At the DD-r2SCAN level, the boron–silicon complex (B_Si–Si_N) in β-Si3N4 (at the N site with 3 Si neighbors (average distance 1.73 Å), spin moment 1 μB in the -1 charge state and 0 μB in the -2 charge state, with the -2 charge state in a metastable structure) (remark: one charge is never the lowest (negative U); the same atoms are lower as another defect; such values missed their lab check) shows a photoluminescence linewidth at 0 K for recombination of a valence-band hole with the defect in charge state -2 of 0.59 eV.
According to rev-vdW-DF2, the reaction CH2CHCH2* → CH2CHCH* + H* on Al-terminated NiAl(100) (remark: this method missed its lab check) has a transition-state energy relative to the adsorbed reactant of 1.28 eV.
According to r2SCAN molecular dynamics, one impact of a neutral 25 eV Ar atom on AlN(0001) with 3/4 ML NH2 and 1/4 ML NH3 on the Al top layer (normal incidence, aimed 0.1 Å from the highest Al atom, on a line passing 0.75 Å from H 0.6 Å above the top and 0.90 Å from H 0.5 Å above the top, slab at 0 K, depth measured below the host's highest atom, negative above it) (remark: one trajectory, not a mean) has a distance from the projectile to the nearest atom at 96.9 fs of 2.05 Å, a distance from the projectile to the nearest atom at 127.6 fs of 2.14 Å, a distance from the projectile to the nearest atom at 150.6 fs of 2.20 Å, a distance from the projectile to the nearest atom at 187.1 fs of 2.53 Å and a distance from the projectile to the nearest atom at 203.1 fs of 2.95 Å.
At the r2SCAN+rVV10 level, Ta(110) with Mn in a quarter of its top layer (remark: the clean slab's structure differs between functionals; the added element's arrangement is assumed) shows a WF of 4.6 eV.
At the HSE06-D3(BJ)//r2SCAN+rVV10 level, the etch step (*Ge)(*GeH)2Ge(OH) + H2O(g) + NH3(g) → (*Ge)(*GeH)Ge(OH)2 + *GeH2 + NH3(g) (H2O breaking the Ge-Ge chain bond, with NH3 as the proton's relay) on Ge(110):H (1 H per top Ge) (lateral cell size: 1.36 nm²) (remark: its k-points omit Γ, so the gap may be too wide) shows a computed energy gap Eg of the thin slab with its surface states prior to the reaction of 2.47 eV, a position of the slab's highest filled level prior to reaction, with the vacuum level set to zero of -5.30 eV, a slab LUMO energy vs. vacuum before the reaction step of -2.84 eV, a computed thin-slab energy gap at the reaction saddle point, taking surface states into account of 2.34 eV, a computed Eg (thin slab with surface states, after the step, any gaseous product desorbed) of 2.40 eV and a highest occupied eigenvalue of the reacted slab, referenced to the vacuum level, with no gas-phase products present of -5.28 eV.
According to rev-vdW-DF2, SiI2OH on Si-terminated Mo5Si3(110) (remark: this method missed its lab check; some starts fell apart, so it may be short-lived) has a formation energy (gas-phase reference states: H2O, SiH4, HI, H2) of -3.79 eV.
According to transition-state theory on RPBE with r2SCAN+rVV10's prefactor, a single Sn adatom at an A step (with a square microfacet) of Cu(111) (remark: the same calculation in r2SCAN+rVV10 missed its lab check on barriers) has a hopping rate per path along the step edge, at its foot, at 25 °C of 6.3e+08 s⁻¹, a hopping rate per path along the step edge, at its foot, at 100 °C of 3.2e+09 s⁻¹, a hopping rate per path along the step edge, at its foot, at 250 °C of 2e+10 s⁻¹ and a hopping rate per path along the step edge, at its foot, at 400 °C of 5.6e+10 s⁻¹.
According to DD-PBE0 on HSE06 geometries, titanium in an interstitial position (Ti_i) in diamond cubic Si in Fd-3m, no. 227 (charge 0, spin 1, about C3v symmetry, nucleus: Si with 4 Si at 2.35 to 2.42 Å and 1 Ti at 2.75 Å, 2.75 Å from the atom with the most spin, mean of 3 alike) (remark: the ground state is unsure; the isotropic part lacks core polarization) has a ²⁹Si isotropic hf coupling (Axx + Ayy + Azz)/3 of -0.27 MHz and an anisotropic part b of the silicon-29 hyperfine interaction (where A∥ = a + 2b) of -4.95 MHz.